Task: estimate the r²SCAN+rVV10 result for Ba2LaInTe4 in P2/m, no. 10.
Answer: electrons per atom (filled shells, Ba 5p) 6.0, band centre from the valence band top (filled shells, Ba 5p) -13.94 eV, electrons per atom (filled shells, La 5d) 1.8, electrons per atom (filled shells, La 4f) 0.2, band centre from the valence band top (filled shells, La 4f) -2.03 eV and electrons per atom (filled shells, In 5s) 1.9

Q: What does r²SCAN+rVV10 give for RbLaZnTe3 in Cmcm, no. 63?
A: The electrons per atom (filled shells, Rb 4p) is 6.0, the band centre from the valence band top (filled shells, Rb 4p) is -10.86 eV, the electrons per atom (filled shells, La 5d) is 1.9, the electrons per atom (filled shells, La 4f) is 0.2, the band centre from the valence band top (filled shells, La 4f) is -0.83 eV and the electrons per atom (filled shells, Zn 3d) is 10.

Task: estimate the r²SCAN result for SrCa2Zn in Immm, no. 71.
Answer: electrons per atom (filled shells, Zn 3d) 10 and band centre from the Fermi level (filled shells, Zn 3d) -7.12 eV

Q: What does r²SCAN+U+rVV10 give for Cs3LiCu2Br8 in C2/m?
A: The electrons per atom (filled shells, Cs 5p) is 6.0, the band centre from the valence band top (filled shells, Cs 5p) is -6.85 eV, the electrons per atom (filled shells, Cu 3d) is 9.4, the band centre from the valence band top (filled shells, Cu 3d) is -3.41 eV, the electrons per atom (filled shells, Br 4p) is 5.6 and the band centre from the valence band top (filled shells, Br 4p) is -1.50 eV.

Task: estimate the r²SCAN+U result for Ba2NiReO6 in Fm-3m, no. 225.
Answer: electrons per atom (filled shells, O 2p) 5.0 and band centre from the Fermi level (filled shells, O 2p) -4.56 eV

Q: What does r²SCAN give for Fe2C2N3H3F5 in C2/c, no. 15?
A: The electrons per atom (filled shells, Fe 3d) is 5.9, the band centre from the Fermi level (filled shells, Fe 3d) is -4.75 eV, the electrons per atom (filled shells, C 2p) is 2.2, the band centre from the Fermi level (filled shells, C 2p) is -7.11 eV, the electrons per atom (filled shells, N 2p) is 3.0 and the band centre from the Fermi level (filled shells, N 2p) is -6.20 eV.

Task: estimate the r²SCAN result for Sc3Ir4Ga in Pmmm, no. 47.
Answer: electrons per atom (filled shells, Sc 3d) 1.9, band centre from the Fermi level (filled shells, Sc 3d) -3.22 eV, electrons per atom (filled shells, Ir 5d) 8.1, band centre from the Fermi level (filled shells, Ir 5d) -3.23 eV, electrons per atom (filled shells, Ga 4s) 1.1 and band centre from the Fermi level (filled shells, Ga 4s) -8.02 eV

Q: What does r²SCAN give for La2WO6 in P212121, no. 19?
A: The electrons per atom (filled shells, O 2p) is 4.8 and the band centre from the valence band top (filled shells, O 2p) is -1.88 eV.

Q: What does r²SCAN give for Sc4AuZnGa2 in R-3m, no. 166?
A: The electrons per atom (filled shells, Ga 4s) is 1.3, the band centre from the Fermi level (filled shells, Ga 4s) is -6.69 eV, the electrons per atom (filled shells, Ga 4p) is 2.9 and the band centre from the Fermi level (filled shells, Ga 4p) is -2.44 eV.

Q: What does r²SCAN give for La5YN5 in C2/m, no. 12?
A: The electrons per atom (filled shells, La 5d) is 1.6, the band centre from the Fermi level (filled shells, La 5d) is -2.40 eV, the electrons per atom (filled shells, La 4f) is 0.2, the band centre from the Fermi level (filled shells, La 4f) is -2.19 eV, the electrons per atom (filled shells, Y 4d) is 1.4 and the band centre from the Fermi level (filled shells, Y 4d) is -2.61 eV.

Task: estimate the r²SCAN result for NiPt3Zn2 in P4/mmm.
Answer: electrons per atom (filled shells, Ni 3d) 8.7, band centre from the Fermi level (filled shells, Ni 3d) -2.06 eV, electrons per atom (filled shells, Pt 5d) 9.3, band centre from the Fermi level (filled shells, Pt 5d) -3.49 eV, electrons per atom (filled shells, Zn 3d) 10 and band centre from the Fermi level (filled shells, Zn 3d) -7.46 eV

Task: estimate the r²SCAN+rVV10 result for Fr2TeBr4Cl2 in I4/mmm, no. 139.
Answer: electrons per atom (filled shells, Te 5s) 2.0, band centre from the valence band top (filled shells, Te 5s) -10.82 eV, electrons per atom (filled shells, Te 5p) 2.8, electrons per atom (filled shells, Br 4p) 5.4, band centre from the valence band top (filled shells, Br 4p) -1.66 eV and electrons per atom (filled shells, Cl 3p) 5.5

Task: estimate the r²SCAN result for Na3BeAlSi2O8 in P21212, no. 18.
Answer: electrons per atom (filled shells, Al 3p) 0.7, band centre from the valence band top (filled shells, Al 3p) -3.78 eV, electrons per atom (filled shells, Si 3p) 0.9, band centre from the valence band top (filled shells, Si 3p) -3.92 eV, electrons per atom (filled shells, O 2p) 5.2 and band centre from the valence band top (filled shells, O 2p) -2.34 eV

Q: What does r²SCAN give for Sc2ZrTiO in P4/mmm, no. 123?
A: The electrons per atom (filled shells, Sc 3d) is 1.8, the band centre from the Fermi level (filled shells, Sc 3d) is -1.48 eV, the electrons per atom (filled shells, Zr 4d) is 3.2, the band centre from the Fermi level (filled shells, Zr 4d) is -1.20 eV, the electrons per atom (filled shells, Ti 3d) is 2.8 and the band centre from the Fermi level (filled shells, Ti 3d) is -0.83 eV.

Q: What does r²SCAN+U+rVV10 give for TlYVCl6 in P-31c?
A: The electrons per atom (filled shells, Tl 6s) is 2.0, the band centre from the valence band top (filled shells, Tl 6s) is -4.09 eV, the electrons per atom (filled shells, Tl 6p) is 0.7, the electrons per atom (filled shells, Y 4d) is 1.6, the electrons per atom (filled shells, V 3d) is 3.6 and the band centre from the valence band top (filled shells, V 3d) is -0.82 eV.

Task: estimate the r²SCAN result for Ru2GeSb in Pmc21, no. 26.
Answer: electrons per atom (filled shells, Ru 4d) 7.5, band centre from the Fermi level (filled shells, Ru 4d) -2.34 eV, electrons per atom (filled shells, Ge 4s) 1.4, band centre from the Fermi level (filled shells, Ge 4s) -8.92 eV, electrons per atom (filled shells, Ge 4p) 2.6 and band centre from the Fermi level (filled shells, Ge 4p) -3.63 eV

Q: What does r²SCAN give for K2CdO2 in Pbcn, no. 60?
A: The electrons per atom (filled shells, K 3p) is 6.0, the band centre from the valence band top (filled shells, K 3p) is -12.89 eV, the electrons per atom (filled shells, Cd 4d) is 10, the band centre from the valence band top (filled shells, Cd 4d) is -6.66 eV, the electrons per atom (filled shells, O 2p) is 5.3 and the band centre from the valence band top (filled shells, O 2p) is -1.02 eV.

Task: estimate the r²SCAN+U result for Np2NCl3 in C2/m, no. 12.
Answer: electrons per atom (filled shells, Cl 3p) 5.3 and band centre from the valence band top (filled shells, Cl 3p) -4.67 eV

Q: What does r²SCAN give for Ta2Nb2C3 in C2/m, no. 12?
A: The electrons per atom (filled shells, Ta 5d) is 3.8, the electrons per atom (filled shells, Nb 4d) is 4.1, the band centre from the Fermi level (filled shells, Nb 4d) is -3.45 eV, the electrons per atom (filled shells, C 2p) is 3.3 and the band centre from the Fermi level (filled shells, C 2p) is -4.88 eV.

Task: estimate the r²SCAN result for SrAlSn3 in I4mm, no. 107.
Answer: electrons per atom (filled shells, Al 3p) 2.3, band centre from the Fermi level (filled shells, Al 3p) -3.74 eV, electrons per atom (filled shells, Sn 5s) 1.5, band centre from the Fermi level (filled shells, Sn 5s) -7.32 eV, electrons per atom (filled shells, Sn 5p) 2.8 and band centre from the Fermi level (filled shells, Sn 5p) -2.94 eV

Q: What does r²SCAN+rVV10 give for Na2CeSnBr8 in P2/m, no. 10?
A: The electrons per atom (filled shells, Br 4p) is 5.4 and the band centre from the Fermi level (filled shells, Br 4p) is -2.44 eV.

Q: What does r²SCAN+U+rVV10 give for TlCdFe2I8 in P1, no. 1?
A: The electrons per atom (filled shells, Tl 6s) is 2.0, the band centre from the valence band top (filled shells, Tl 6s) is -3.92 eV, the electrons per atom (filled shells, Tl 6p) is 0.9, the electrons per atom (filled shells, Cd 4d) is 10, the band centre from the valence band top (filled shells, Cd 4d) is -8.05 eV and the electrons per atom (filled shells, Fe 3d) is 6.2.

Q: What does r²SCAN give for NbPd4Au in C2/m, no. 12?
A: The electrons per atom (filled shells, Nb 4d) is 4.0, the band centre from the Fermi level (filled shells, Nb 4d) is -2.91 eV, the electrons per atom (filled shells, Pd 4d) is 9.3, the band centre from the Fermi level (filled shells, Pd 4d) is -3.03 eV, the electrons per atom (filled shells, Au 5d) is 9.6 and the band centre from the Fermi level (filled shells, Au 5d) is -4.83 eV.

Q: What does r²SCAN give for LaFeAl3 in Pm-3m, no. 221?
A: The electrons per atom (filled shells, La 5d) is 2.6, the band centre from the Fermi level (filled shells, La 5d) is -2.59 eV, the electrons per atom (filled shells, La 4f) is 0.2, the band centre from the Fermi level (filled shells, La 4f) is -1.69 eV, the electrons per atom (filled shells, Fe 3d) is 7.2 and the band centre from the Fermi level (filled shells, Fe 3d) is -2.24 eV.

Q: What does r²SCAN give for La2Ni4InP3 in P-4m2, no. 115?
A: The electrons per atom (filled shells, In 5s) is 1.2, the band centre from the Fermi level (filled shells, In 5s) is -6.10 eV, the electrons per atom (filled shells, In 5p) is 2.1, the electrons per atom (filled shells, P 3p) is 3.8 and the band centre from the Fermi level (filled shells, P 3p) is -4.15 eV.

Q: What does r²SCAN give for Ca2Pt4AuGa3 in P-4m2, no. 115?
A: The electrons per atom (filled shells, Ga 4p) is 2.3 and the band centre from the Fermi level (filled shells, Ga 4p) is -3.62 eV.

Q: What does r²SCAN give for ZnGe(SO4)3 in R3c, no. 161?
A: The electrons per atom (filled shells, Zn 3d) is 10, the band centre from the valence band top (filled shells, Zn 3d) is -3.55 eV, the electrons per atom (filled shells, Ge 4s) is 0.6, the band centre from the valence band top (filled shells, Ge 4s) is -10.70 eV, the electrons per atom (filled shells, Ge 4p) is 1.1 and the band centre from the valence band top (filled shells, Ge 4p) is -7.82 eV.

Q: What does r²SCAN give for La2Au6Ga in P-3m1, no. 164?
A: The electrons per atom (filled shells, Ga 4s) is 1.3, the band centre from the Fermi level (filled shells, Ga 4s) is -6.84 eV, the electrons per atom (filled shells, Ga 4p) is 2.5 and the band centre from the Fermi level (filled shells, Ga 4p) is -3.38 eV.

Q: What does r²SCAN give for PuPdPt2 in P4/mmm, no. 123?
A: The electrons per atom (filled shells, Pu 6d) is 2.7, the band centre from the Fermi level (filled shells, Pu 6d) is -3.78 eV, the electrons per atom (filled shells, Pu 5f) is 5.1, the band centre from the Fermi level (filled shells, Pu 5f) is -1.75 eV, the electrons per atom (filled shells, Pd 4d) is 9.2 and the band centre from the Fermi level (filled shells, Pd 4d) is -3.16 eV.

Q: What does r²SCAN+U give for Ac2ZnMnO6 in C2/m?
A: The electrons per atom (filled shells, Zn 3d) is 9.9, the band centre from the valence band top (filled shells, Zn 3d) is -4.62 eV, the electrons per atom (filled shells, Mn 3d) is 4.8, the band centre from the valence band top (filled shells, Mn 3d) is -3.61 eV, the electrons per atom (filled shells, Ac 6d) is 1.1 and the band centre from the valence band top (filled shells, Ac 6d) is -2.65 eV.

Q: What does r²SCAN give for MnCo2ZnN in P4/mmm, no. 123?
A: The electrons per atom (filled shells, Mn 3d) is 5.7, the band centre from the Fermi level (filled shells, Mn 3d) is -2.92 eV, the electrons per atom (filled shells, Co 3d) is 7.8, the band centre from the Fermi level (filled shells, Co 3d) is -2.26 eV, the electrons per atom (filled shells, Zn 3d) is 10 and the band centre from the Fermi level (filled shells, Zn 3d) is -7.52 eV.

Q: What does r²SCAN+U+rVV10 give for FeC4O4·2H2O in R-3, no. 148?
A: The electrons per atom (filled shells, O 2p) is 4.9 and the band centre from the valence band top (filled shells, O 2p) is -5.77 eV.